{"formula": "ordered Mg0.5Hg0.5S", "sg": "P-4m2, no. 115", "xc": "AK13", "electron effective mass m* [m₀]": 0.35}